Within DFT (r2SCAN), trigonal Ti₃MoGa₂ [P-3m1] (face: (0 0 1)) is found to have a (001) surface energy (lowest-energy termination) of 2.03 J/m2 and a WF of the (001) termination with the lowest surface energy of 3.87 eV.
Within DFT (r2SCAN), tetragonal ZnGa₂GeN₄ [I-42m] is found to have a (001) surface energy (lowest-energy termination) of 2.003 J/m2.
LaPdCuGa2 [P4/nmm] (face: (0 0 1)) was studied in DFT-PBEsol, where its (001) surface energy (lowest-energy termination) equals 0.84 J/m2 and its WF of the (001) termination with the lowest surface energy equals 2.22 eV.
Within r²SCAN+rVV10, cubic Mg₃N₂ [Ia-3] is found to have a (001) surface energy (lowest-energy termination) of 2.286 J/m2.
alpha-CaF₂ was studied in DFT (r2SCAN), where its (001) surface energy (lowest-energy termination) equals 0.937 J/m2.
Within r²SCAN+rVV10, cubic Cd₃ZnSe₄ [P-43m] is found to have a (001) surface energy (lowest-energy termination) of 0.589 J/m2.
1:2 ordered perovskite Ba₃NiNb₂O₉ (face: (0 0 1)) was studied in DFT (r2SCAN), where its (001) surface energy (lowest-energy termination) equals 1.03 J/m2.
Within DFT (r2SCAN), D019 YAl₃ [P6₃/mmc] (face: (0 0 1)) is found to have a (001) surface energy (lowest-energy termination) of 1.40 J/m2.
tetragonal Ag₂ZnSnTe₄ [I-4] was studied in r²SCAN+rVV10, where its (001) surface energy (lowest-energy termination) equals 0.44 J/m2.
Within r²SCAN+rVV10, pyrochlore Y₂Ti₂O₇ is found to have a (001) surface energy (lowest-energy termination) of 1.58 J/m2.
Within DFT (r2SCAN), tetragonal Mn₂Ga₃ [P4/m] (face: (0 0 1)) is found to have a (001) surface energy (lowest-energy termination) of 1.00 J/m2.
tetragonal MgCd₂ZnTe₄ [I-4] was studied in r²SCAN+rVV10, where its (001) surface energy (lowest-energy termination) equals 0.466 J/m2.
Within DFT (r2SCAN), tetragonal MnCo₃Ga₄ [P4/mmm] (face: (0 0 1)) is found to have a (001) surface energy (lowest-energy termination) of 1.09 J/m2 and a WF of the (001) termination with the lowest surface energy of 3.64 eV.
Within r²SCAN+rVV10, hexagonal Zr₅Sn₃O [P6₃/mcm] (face: (0 0 1)) is found to have a (001) surface energy (lowest-energy termination) of 1.21 J/m2 and a WF of the (001) termination with the lowest surface energy of 4.08 eV.
Within DFT (r2SCAN), tetragonal La₆Pb₃N₂ [I4/mmm] is found to have a (001) surface energy (lowest-energy termination) of 0.41 J/m2 and a WF of the (001) termination with the lowest surface energy of 2.88 eV.
Within r²SCAN+rVV10, GaAs is found to have a (001) surface energy (lowest-energy termination) of 1.108 J/m2.
Within DFT (r2SCAN), tetragonal Hf₃Sb [I-4] (face: (0 0 1)) is found to have a (001) surface energy (lowest-energy termination) of 1.33 J/m2 and a WF of the (001) termination with the lowest surface energy of 4.64 eV.
Within r²SCAN+rVV10, GaSn2Sb [I-42d] (face: (0 0 1)) is found to have a (001) surface energy (lowest-energy termination) of 0.57 J/m2.
tetragonal CaY₄Zn₅ [P4/mmm] (face: (0 0 1)) was studied in DFT (r2SCAN), where its (001) surface energy (lowest-energy termination) equals 0.51 J/m2 and its WF of the (001) termination with the lowest surface energy equals 3.10 eV.
Within r²SCAN+rVV10, Al2BiP [I-42d] is found to have a (001) surface energy (lowest-energy termination) of 0.977 J/m2.